Simulation summary

Calculations on Cd3MgSn2O8 in Pm (+2% biaxial strain in the (100) plane, other dimensions held) with PW91 (remark: doubtful) yield a hole mass (harmonic mean over directions) of 4.553 m_e.

Calculations on rocksalt strontium telluride in Fm3̄m, No. 225 with PET-OMAD-S (machine-learned potential) yield a volume of 36.1 Å³ per atom.

Calculations on ordered EuCd₀.₅Zn₀.₅ in P4/mmm, No. 123 (at 3 GPa) with DFT (PBEsol) yield a mean Fermi velocity of 2.066 10⁵ m/s and a largest spin moment on one atom of 6.548 μB.

Calculations on a sheet of Mo2SeTe3 with RPBE (remark: doubtful) yield an ionization potential of 4.72 eV.

Calculations on ordered GaSe₀.₂₅S₀.₇₅ in P3m1, No. 156 (+0.75% (0001) biaxial strain) with PBE+D3(BJ) yield a mean electron effective mass of 0.17 electron masses.

With DFT (PBEsol), we obtain for NiPtCoFe in Pmmm, No. 47 (+1.6% (001) biaxial strain) a density of states within about 0.2 eV of the Fermi level of 0.790 states/eV per atom, a mean Fermi velocity of 3.209 10⁵ m/s, a spin polarisation near the Fermi level of -54.86 % and a largest spin moment on one atom of 2.899 μB.

Calculations on Rb2BrCl in P4/mmm with DFT (PBE) yield a volume of 34.9 Å³ per atom.

With DFT (PBE), we obtain for PtTiTe₄ in P2/m, No. 10 (remark: doubtful: it includes the strain energy of another functional's geometry) a formation energy of -0.50 eV per atom.